DFT results

Formula, Symmetry, Case, Theory, Remark, Result
amorphous In-Ga-Zn-O (In:Ga:Zn = 5:1:6), -, "O atom (bonded to 1 Ga and 3 Zn at 1.86 to 2.09 Å), defect-free, quenched sample 1", r2SCAN, such values missed their lab check; a learned potential made the glass, oxygen-17 quadrupolar coupling C_Q -2.41 MHz; asymmetry ηQ of the quadrupole coupling tensor 0.53
α-aluminum(III) oxide, "R3̄c, no. 167", "hydrogen replacing oxygen, charge +1, no free-carrier scattering, 1e20 defects/cm³", r²SCAN + T-matrix and Boltzmann transport, this method missed its lab check on dopants that give free carriers, mean phonon-defect scattering rate at 2 THz (mass perturbation only) 0.020 ns⁻¹; mean phonon-defect scattering rate at 3 THz (mass perturbation only) 0.095 ns⁻¹; mean phonon-defect scattering rate at 4 THz (mass perturbation only) 0.28 ns⁻¹; mean phonon-defect scattering rate at 6 THz (mass perturbation only) 1.2 ns⁻¹; mean phonon-defect scattering rate at 8 THz (mass perturbation only) 2.5 ns⁻¹; mean phonon-defect scattering rate at 12 THz (mass perturbation only) 12 ns⁻¹